Computed values

tetraarsenic trisulfide (As4S3) (space group Pnma), (011)-oriented surface / r²SCAN+rVV10 / IP 5.9 eV
Ti2SnO6 (space group P-31m), (10-11)-oriented surface / r2SCAN / IP 7.7 eV